First-principles data

CsCoCl3·2H2O (Pcca), (001) surface, ending in 2 H over 2 Cl, from the bulk band edges by r2SCAN+U → conduction band minimum below the vacuum level 2.69 eV
stannite Cu2ZnSiTe4 (I-42m), (110) surface, ending in Cu2Te2 over ZnSiTe2, from the bulk band edges by r2SCAN+rVV10 → conduction band minimum below the vacuum level 4.74 eV
Ba4Si3Br2 (P21/c), (010) surface, ending in Ba over Ba and Ba, from the bulk band edges by r2SCAN+rVV10 → conduction band minimum below the vacuum level 2.43 eV
CoBaTeO₆ (C2, no. 5), (001)-oriented surface, half a plane of Ba termination above 3 O, from the bulk band edges by r2SCAN+U → conduction band minimum below the vacuum level 1.99 eV
ordered Mg₀.₅Zn₀.₅SiP₂ (I-4, no. 82), (101)-oriented surface, half a plane of P termination above Zn, from the bulk band edges by HSE → conduction band minimum below the vacuum level 4.39 eV
KSi₂P₃ (C2/c, no. 15), (11-1)-oriented surface, 2 P termination above Si and 2 P, from the bulk band edges by r²SCAN → conduction band minimum below the vacuum level 3.46 eV
CuPt-ordered InGaAs2 (R3m), (11-20) surface, ending in InGaAs2 over InGaAs2, from the bulk band edges by r2SCAN+rVV10 → conduction band minimum below the vacuum level 4.78 eV
Sc₃MnAg₃S₈ (R-3m, no. 166), (01-12)-oriented surface, S (out of AgMnScS₄) termination above S, from the bulk band edges by r²SCAN → conduction band minimum below the vacuum level 5.43 eV
Al₂ZnGeN₄ (I-42m, no. 121), (110)-oriented surface, ZnGeN₂ termination above N, from the bulk band edges by HSE → conduction band minimum below the vacuum level 2.68 eV
Mg5SeS4 (I4/mmm), (001) surface, ending in MgSe over MgS, from the bulk band edges by r²SCAN → conduction band minimum below the vacuum level 2.60 eV
NaH2AsO4·H2O (P21/m), (10-1) surface, ending in O over H and H, from the bulk band edges by HSE → conduction band minimum below the vacuum level 2.89 eV
Y2ZnSe4 (Fd-3m), (110) surface, ending in half a plane of YSe2 over YZnSe2, from the bulk band edges by HSE → conduction band minimum below the vacuum level 5.18 eV
BaCoN3 (C2/m), (001) surface, ending in N over N, from the bulk band edges by r²SCAN → conduction band minimum below the vacuum level 3.75 eV
ordered Mg₀.₅Zn₀.₅O (Pmc2₁, no. 26), (100)-oriented surface, MgO termination above ZnO, from the bulk band edges by HSE → conduction band minimum below the vacuum level 2.41 eV
Mn₂VO₇P (Cm, no. 8), (010)-oriented surface, Mn termination above O, from the bulk band edges by HSE → conduction band minimum below the vacuum level 3.56 eV
Ba2TbNbO6 (I4/m), (100) surface, ending in O over O and Ba2TbNbO2, from the bulk band edges by HSE (remark: 4f levels left out) → conduction band minimum below the vacuum level 2.17 eV
Ca4As2S (I-42d), (101) surface, ending in half a plane of As over CaS, from the bulk band edges by HSE → conduction band minimum below the vacuum level 1.87 eV
Y₃RbF₁₀ (Fm-3m, no. 225), (110)-oriented surface, F (out of 5 F) termination above 2 F, 2 Y, 4 F (out of 5 F) and Rb₂Y₂F₆, from the bulk band edges by HSE → conduction band minimum below the vacuum level -0.32 eV
SrV₂O₁₀As₂ (P2₁2₁2₁, no. 19), (011)-oriented surface, O₃As (out of O₅As) termination above O, As (out of OAs₂) and O, from the bulk band edges by r2SCAN+U → conduction band minimum below the vacuum level 4.87 eV
ZnAlAsSe (R3m), (11-20) surface, ending in ZnAlAsSe over ZnAlAsSe, from the bulk band edges by r²SCAN → conduction band minimum below the vacuum level 3.71 eV
ScPdF₆ (P-1, no. 2), (010)-oriented surface, F termination above 2 F, from the bulk band edges by HSE → conduction band minimum below the vacuum level 7.19 eV
NiMg₄O₅ (C2/m, no. 12), (201)-oriented surface, half a plane of Ni termination above O, from the bulk band edges by r2SCAN+U → conduction band minimum below the vacuum level 1.10 eV
Si₂NCl₅ (P2₁/c, no. 14), (011)-oriented surface, Cl termination above Cl, Cl, Cl and Si₂Cl, from the bulk band edges by r2SCAN+rVV10 → conduction band minimum below the vacuum level 1.94 eV
Al₄SrO₇ (C2/c, no. 15), (001)-oriented surface, O termination above O and O, from the bulk band edges by HSE → conduction band minimum below the vacuum level 1.60 eV
Sb₂F₇ (P2₁/m, no. 11), (010)-oriented surface, F termination above Sb, from the bulk band edges by HSE → conduction band minimum below the vacuum level 3.29 eV
MoYBa₂O₆ (P-1, no. 2), (001)-oriented surface, YMoO₄ termination above O, from the bulk band edges by HSE → conduction band minimum below the vacuum level 2.88 eV
Cr₂NiCuO₈ (C2/m, no. 12), (112)-oriented surface, O termination above 2 O, O and Cr, from the bulk band edges by HSE → conduction band minimum below the vacuum level 5.83 eV
BaTe₂ (I4/mcm, no. 140), (112)-oriented surface, Te termination above Ba₂Te₂, from the bulk band edges by HSE → conduction band minimum below the vacuum level 3.03 eV
MgCd2Se2S (Cmc21), (110) surface, ending in MgCdSeS over MgCdSeS, from the bulk band edges by HSE → conduction band minimum below the vacuum level 4.17 eV
MoN2 (P-6m2), (10-12) surface, ending in N over MoN, from the bulk band edges by HSE → conduction band minimum below the vacuum level 4.33 eV
BaCoF4 (Cc), (010) surface, ending in F over F and Ba, from the bulk band edges by HSE → conduction band minimum below the vacuum level 1.80 eV
V₃Ga₂MgO₈ (C2/m, no. 12), (110)-oriented surface, Ga termination above 3 O, from the bulk band edges by r²SCAN → conduction band minimum below the vacuum level 4.22 eV